Relaxed structures from a DFT study of Hf on La's site next to Sr on La's site in La2O3 (P-3m1); on the O site with 4 La at 2.37 to 2.45 Å

They can include metastable forms, forms that only their symmetry keeps from distorting, and reference structures, such as a clean host or a free molecule. Many lattices were held, and may come from another functional. Learned potentials proposed many of the starting structures, and made any amorphous part.

A supercell with the defect (1 Hf, 46 La, 72 O and 1 Sr atoms), relaxed in r2SCAN:
120
Lattice="0 13.6321 0 11.8057 -6.816 0 0 -6.816 -12.254" pbc="T T T"
O 9.824 -3.456 -12.209
O 7.816 -0.062 -12.17
O 3.893 0.048 -12.197
O 0.045 0.076 -12.217
O 7.956 -6.865 -12.15
O 6.001 3.312 -12.14
La 6.033 -8.041 -10.752
La 9.898 -7.941 -10.779
La 7.875 -4.651 -10.764
La 11.794 -4.47 -10.752
La 5.848 -1.146 -10.776
La 7.864 2.181 -10.762
La 3.987 2.324 -10.754
La 0.032 -4.541 -10.706
La 3.894 -4.546 -10.707
La 9.719 -1.212 -10.736
La 1.976 -0.965 -10.704
La 1.967 5.775 -10.747
O 3.958 4.616 -10.166
O 7.952 -9.169 -10.139
O 5.858 -5.754 -10.148
O 9.874 -5.683 -10.077
O 7.804 -2.37 -10.149
O 3.847 -2.252 -10.097
O 0.092 -2.246 -10.112
O 11.777 -2.184 -10.119
O 5.878 1.107 -10.068
O 9.881 1.06 -10.133
O 1.983 1.259 -10.081
O 1.961 -5.61 -9.923
O 9.823 -7.987 -8.388
O 5.924 -1.189 -8.38
O 5.981 -7.992 -8.337
O 7.843 -4.614 -8.325
O 9.756 -1.179 -8.316
O 7.898 2.22 -8.316
O 1.972 5.751 -8.341
O 11.752 -11.343 -8.229
O 3.977 -4.529 -8.222
O 1.973 -1.012 -8.226
O 0.001 2.318 -8.224
O 3.965 2.323 -8.246
La 0.025 4.619 -7.656
La 3.918 4.622 -7.667
La 11.802 -9.046 -7.639
La 5.898 -5.726 -7.641
La 9.839 -5.736 -7.643
La 7.826 -2.35 -7.641
La 3.946 -2.232 -7.622
La 5.919 1.07 -7.634
La 9.834 1.085 -7.645
La 1.987 1.242 -7.583
La 7.914 4.486 -7.647
La 1.963 8.009 -7.579
O 11.491 -6.956 -6.182
O 1.929 -3.357 -6.151
O 4.242 -0.109 -6.203
O 1.99 3.737 -6.23
O 7.901 -6.866 -6.078
O 5.98 -3.399 -6.096
O 9.779 -3.431 -6.058
O 7.846 -0.023 -6.079
O 11.754 -0.041 -6.138
O 9.785 3.447 -6.067
O 3.988 6.758 -6.138
O 5.969 3.412 -6.047
O 1.963 1.164 -5.02
La 11.772 -4.538 -4.716
La 1.973 -1.124 -4.697
La 3.959 2.29 -4.725
La 9.832 -7.952 -4.593
La 3.953 -4.519 -4.574
La 7.885 -4.543 -4.582
La 5.903 -1.134 -4.569
La 9.821 -1.147 -4.591
La 7.853 2.278 -4.575
La 11.781 2.295 -4.614
La 1.973 5.668 -4.62
La 5.922 5.664 -4.587
O 3.899 -2.254 -4.017
O 1.955 7.962 -3.998
O 9.876 -5.659 -3.89
O 7.874 -2.283 -3.876
O 11.798 -2.308 -3.939
O 9.829 1.134 -3.931
O 5.857 1.174 -3.897
O 3.945 4.51 -3.925
O 5.914 7.946 -3.936
O 0.038 11.374 -3.93
O 7.876 4.537 -3.85
O 1.902 -0.664 -2.329
O 0.335 2.102 -2.319
O 3.566 2.088 -2.334
O 11.802 2.318 -2.188
O 3.927 9.062 -2.168
O 7.919 -4.576 -2.107
O 9.883 -1.157 -2.122
O 7.819 2.238 -2.09
O 1.968 5.66 -2.119
O 5.862 5.654 -2.115
O 5.932 -1.084 -2.041
O 9.88 5.696 -2.024
La 9.962 -5.64 -1.527
La 7.873 -2.277 -1.484
Sr 3.83 -2.189 -1.529
La 9.852 1.144 -1.5
La 5.758 1.16 -1.537
La 0.037 4.444 -1.548
La 3.9 4.446 -1.545
La 7.864 4.535 -1.469
La 1.966 7.977 -1.521
La 5.884 7.96 -1.502
La 0.109 11.428 -1.549
Hf 1.959 1.161 -1.327
O 10.051 -3.503 -0.116
O 0.39 0.277 -0.104
O 3.5 0.32 -0.099
O 1.954 3.017 -0.141
O 5.687 3.33 -0.111
O 1.845 10.354 -0.068
